Calculations on one impact of a neutral 25 eV Ar atom on AlN(0001) terminated by NH2 on 75 % and NH3 on 25 % of the top-layer Al atoms (θi = 0°, aimed at a spot 0.1 Å from the highest-lying Al atom, trajectory line 0.75 Å from H lying 0.6 Å above the top and 0.90 Å from H lying 0.5 Å above the top, T = 0 K, evaluated at the force maximum on the projectile) with r²SCAN molecular dynamics (remark: one trajectory, not a mean) yield a force acting on the projectile of 21.5 eV/Å, a distance between the projectile and the nearest N atom of 1.76 Å and an instantaneous penetration depth of the projectile from the topmost host atom (negative above it) of -1.47 Å. Calculations on the reaction N-SiH2I* + NH2 → N-SiH2(NH2)* + I (ligand's substitution by a radical; following N-H* + SiH2I2 → N-SiH2I* + HI; the grafted Si is bonded to one NH of the surface) on β-phase Si3N4(0001) at coverages of 6.0 NH2 nm⁻² and 6.0 NH nm⁻² (1.50 nm² supercell) with HSE06-D3(BJ)//r²SCAN+rVV10 (remark: not checked against measurements; the products apart lie too high, without the free I atom's spin-orbit coupling) yield a reaction energy after byproduct desorption, relative to the separated reactants of -0.85 eV. Calculations on a freestanding NW (wire axis ∥ [2-1-10], D = 1.86 nm) of tungsten carbide [P-6m2] (longitudinal transport at 300 K, one 76-atom W38C38 unit per period) with RPBE on rescaled r²SCAN geometries (remark: not checked against measurements) yield a ballistic conductance Gb with EF shifted by -0.2 eV of 13.5 G₀, a ballistic conductance Gb with EF shifted by -0.1 eV of 15.6 G₀, a ballistic conductance Gb with EF shifted by +0.1 eV of 15.5 G₀ and a ballistic conductance Gb with EF shifted by +0.2 eV of 14.8 G₀. Calculations on a surface Cu atom (bonded to 9 Cu, and to N of the adsorbate; 0.1 Å above the adsorbate-free surface's top heavy atom; one of 2 alike) beside intact adsorbed tBuNHNH2 on Cu(111) (clean surface) (adsorption density 1.14 nm⁻²) with r²SCAN+rVV10 yield a shortest Cu–Cu bond of 2.50 Å, an upper end of the Cu–Cu bond-length range of 2.61 Å and a distance from surface Cu to the bonded N atom of the adsorbate of 2.20 Å. With r²SCAN on HSE06 geometries, we obtain for the complex formed by a C-on-O substitution and a Mg-on-Hf substitution in monoclinic hafnium oxide (charge 0, spin 1, on the O site with 3 Hf at a mean 2.08 Å, about C1 symmetry, nucleus: Mg with 6 O at 1.99 to 2.31 Å and 1 C at 2.36 Å, part of the defect, 2.36 Å from the atom with the most spin) (remark: the ground state is unsure; the isotropic part lacks core polarization) an isotropic part of the ²⁵Mg hyperfine tensor of 0.81 MHz and an axial component b of the ²⁵Mg hyperfine tensor (A∥ = A_iso + 2b) of -0.35 MHz. With GGA-PBEsol, we obtain for polar Pca2₁ HfO2 with cation-site fractions of 12.5% Y and 6.25% Mo (stress-free boundary conditions, one quasirandom Hf26Y4Mo2O64 simulation cell, whole-cell polarization switching that swaps polar and spacer layers) (remark: the same calculation in r2SCAN+rVV10 missed its lab check; another path to the same state is lower; real films switch at far lower fields) an intrinsic coercive field from the maximum slope of the switching path, forward of 12.5 MV/cm and an intrinsic coercive field from the maximum slope of the switching path, backward of 11.9 MV/cm. Calculations on cyclo[C(CH3)CH2CH2CH2CH2] adsorbate on the Sc/Si-terminated (010) surface of ScSi (axis setting c < a < b) with optB88-vdW//rev-vdW-DF2 (remark: the same calculation in rev-vdW-DF2 missed its lab check) yield a ΔE_form (ref. CH4(g) and H2(g)) of 3.71 eV. With rev-vdW-DF2, we obtain for the surface reaction Rh(CH2CHCH2)(CO)2_ads → Rh(CO)2_ads + CH2CHCH2_ads on Rh(211) with an O precoverage of 7.5 × 10¹⁴ atoms/cm² (surface cell area 1.07 nm²) (remark: this method missed its lab check on clean surfaces' barriers; the layer rearranges into a higher form than its reference, and a lower one may exist) a forward barrier Ea,fwd, referenced to the adsorbed reactant of 0.29 eV and a saddle-point energy with respect to the gaseous reactant of -2.16 eV. Calculations on CH2 substituting for Te in freestanding monolayer 2H-MoTe2 with rev-vdW-DF2 (remark: such values missed their lab check) yield an acceptor ionization energy (0/1−) of 1.25 eV, a transition level ε(0/1−) measured down from the CBM of -0.14 eV and a (0/-1) transition level referenced to vacuum of -3.83 eV. Calculations on the reaction Si2H6* + Cl* → SiH3SiH2* + HCl* on Si-terminated PtSi(011) (axes b < a < c) precovered with 6.3 Cl per nm² (surface cell area 1.58 nm²) with r²SCAN+rVV10//rev-vdW-DF2 (remark: not checked against measurements; the layer rearranges into a higher form than its reference, and a lower one may exist) yield a reaction energy with each species adsorbed separately of 0.15 eV. With r²SCAN ΔSCF on r²SCAN+rVV10 geometries, we obtain for an Al atom (bonded to 3 N, and to O of the surface) of intact adsorbed Al(NMe2)3 on Ir(111), with a quarter layer of O in fcc hollows (2×2) (coverage 0.98 per nm²) (remark: not checked against measurements) a core-level Al 2p3/2 binding-energy shift (relative to Al bonded to 3 N in gaseous Al(NMe2)3, after adding the adsorbate-free surface's work function) of 0.21 eV, an initial-state part of the Al 2p3/2 shift (relative to Al bonded to 3 N in gaseous Al(NMe2)3, after adding the adsorbate-free surface's work function) of 2.21 eV and a final-state (screening) part of the Al 2p3/2 shift (relative to Al bonded to 3 N in gaseous Al(NMe2)3, after adding the adsorbate-free surface's work function) of -2.00 eV. With RPBE//rev-vdW-DF2, we obtain for COOH on Ru(0001) precovered with C5HF6O2 (hfac) at 1.3 per nm² (1.59 nm² cell, hfac: hexafluoroacetylacetonate) (remark: the same calculation in rev-vdW-DF2 missed its lab check on clean surfaces; the clean surface's cell may differ in width) an adsorption energy penalty vs. the clean surface (positive = weaker binding) of 0.10 eV.